ωB97M-V//ωB97X-D3(BJ) gives the gas-phase dissociation Co(CO)2(NO)(SMe2)⁻ (in loosely held pieces) → Co(CO)2(NO)⁻ + Me2S (remark: not checked against measurements; spin-contaminated) a dissociation energy at 0 K of 0.29 eV.

ωB97M-V//ωB97X-D3(BJ) gives the gas-phase dissociation Ni(CO)2(NCMe)⁻ → Ni(CO)(NCMe)⁻ (rearranged) + CO (NCMe: acetonitrile) (remark: not checked against measurements; the double hybrid and the other functionals disagree; the ion may have a lower form) a dissociation energy at 0 K of 0.90 eV.

ωB97M-V//ωB97X-D3(BJ) predicts that the gas-phase dissociation TaO(OH)(OtBu)2⁻ (in loosely held pieces) → TaO(OtBu)2 + OH⁻ (remark: not checked against measurements; the ion is at best metastable) has a dissociation energy at 0 K of 3.74 eV.

ωB97M-V//ωB97X-D3(BJ) gives the gas-phase dissociation PtCp2⁻ (rearranged) → PtCp⁻ + Cp (remark: not checked against measurements) a dissociation energy at 0 K of 3.15 eV.

ωB97M-V//ωB97X-D3(BJ) gives the gas-phase dissociation SeMe(NHtBu)⁺ → SeMe + NHtBu⁺ (rearranged) (remark: not checked against measurements; the ion is at best metastable) a dissociation energy at 0 K of -0.14 eV.

ωB97M-V//ωB97X-D3(BJ) predicts that the gas-phase dissociation WCl5(NMe3)⁺ → WCl4(NMe3) + Cl⁺ (remark: not checked against measurements; far from the other functionals) has a dissociation energy at 0 K of 7.16 eV.

ωB97M-V//ωB97X-D3(BJ) predicts that the gas-phase dissociation Y(NH2)(OiPr)2⁺ → Y(NH2)(OiPr)⁺ + OiPr (remark: not checked against measurements) has a dissociation energy at 0 K of 2.33 eV.

ωB97M-V//ωB97X-D3(BJ) gives the gas-phase dissociation Co(CO)2(NO)(SMe2)⁺ → Co(CO)2(NO)⁺ + Me2S (remark: not checked against measurements; far from the other functionals; spin-contaminated) a dissociation energy at 0 K of 1.60 eV.

ωB97M-V//ωB97X-D3(BJ) gives the gas-phase dissociation RuH(hfac)(CO)2⁻ → RuH(CO)2 + hfac⁻ (hfac: hexafluoroacetylacetonato) (remark: not checked against measurements) a dissociation energy at 0 K of 2.50 eV.

ωB97M-V//ωB97X-D3(BJ) predicts that the gas-phase dissociation Cu(Me-amd)2⁻ (rearranged) → Cu(Me-amd)⁻ (rearranged) + Me-amd (Me-amd: N,N'-dimethylacetamidinato) (remark: not checked against measurements; the double hybrid and the other functionals disagree) has a dissociation energy at 0 K of 3.88 eV.

ωB97M-V//ωB97X-D3(BJ) gives the gas-phase dissociation SbH(NEtMe)2⁻ → Sb(NEtMe)2 + H⁻ (remark: not checked against measurements; the ion is at best metastable) a dissociation energy at 0 K of 1.94 eV.

ωB97M-V//ωB97X-D3(BJ) gives the gas-phase dissociation Mn(CF3)(CO)5⁺ → Mn(CO)5 + CF3⁺ (remark: not checked against measurements; far from the other functionals; the double hybrid and the other functionals disagree) a dissociation energy at 0 K of 3.10 eV.

ωB97M-V//ωB97X-D3(BJ) predicts that the gas-phase dissociation As(NEtMe)2(OH)⁺ → As(NEtMe)(OH)⁺ + NEtMe (remark: not checked against measurements) has a dissociation energy at 0 K of 1.42 eV.

ωB97M-V//ωB97X-D3(BJ) predicts that the gas-phase dissociation BMe2(hfac)⁻ → BMe2⁻ + hfac (hfac: hexafluoroacetylacetonato) (remark: not checked against measurements) has a dissociation energy at 0 K of 7.88 eV.

ωB97M-V//ωB97X-D3(BJ) predicts that the gas-phase dissociation Ti(tBu)(OMe)3⁻ → Ti(tBu)(OMe)2⁻ (rearranged) + OCH3 (remark: not checked against measurements; a ground state's spin is unsure) has a dissociation energy at 0 K of 4.47 eV.

ωB97M-V//ωB97X-D3(BJ) predicts that the gas-phase dissociation Te(NHMe)(NEtMe)⁻ → Te(NEtMe)⁻ + NHMe (remark: not checked against measurements) has a dissociation energy at 0 K of 0.63 eV.

ωB97M-V//ωB97X-D3(BJ) gives the gas-phase dissociation Ru(vtms)(CO)4⁺ → Ru(vtms)(CO)3 + CO⁺ (vtms: vinyltrimethylsilane) (remark: not checked against measurements) a dissociation energy at 0 K of 8.27 eV.

ωB97M-V//ωB97X-D3(BJ) gives the gas-phase dissociation Sc(NH2)(OiPr)2⁺ → Sc(NH2)(OiPr)⁺ + OiPr (remark: not checked against measurements) a dissociation energy at 0 K of 2.49 eV.

ωB97M-V//ωB97X-D3(BJ) predicts that the gas-phase cleavage of SiH(NiPr2)⁺ into SiH and the rearranged NiPr2⁺ cation (remark: not checked against measurements) has a dissociation energy at 0 K of 0.90 eV.

ωB97M-V//ωB97X-D3(BJ) predicts that the gas-phase dissociation TeH(hmds)⁺ → Te(hmds)⁺ + H (hmds: bis(trimethylsilyl)amido) (remark: not checked against measurements) has a dissociation energy at 0 K of 2.53 eV.

ωB97M-V//ωB97X-D3(BJ) gives the gas-phase dissociation MnCp(C2H4)(CO)2⁺ → Mn(C2H4)(CO)2⁺ + Cp (remark: not checked against measurements; the double hybrid and the other functionals disagree) a dissociation energy at 0 K of 3.01 eV.

ωB97M-V//ωB97X-D3(BJ) gives the gas-phase dissociation SiCl3(iPr-amd)⁻ → SiCl2(iPr-amd) + Cl⁻ (iPr-amd: N,N'-diisopropylacetamidinato) (remark: not checked against measurements) a dissociation energy at 0 K of 1.37 eV.

ωB97M-V//ωB97X-D3(BJ) predicts that the gas-phase dissociation MnCp(CO)2(NH3)⁻ (in loosely held pieces) → MnCp(CO)2⁻ + NH3 (remark: not checked against measurements; the double hybrid and the other functionals disagree) has a dissociation energy at 0 K of 0.26 eV.

ωB97M-V//ωB97X-D3(BJ) gives the gas-phase cleavage of GaCl2(NiPr2)⁺ into GaCl2 and the rearranged NiPr2⁺ cation (remark: not checked against measurements; the ion is at best metastable) a dissociation energy at 0 K of -0.13 eV.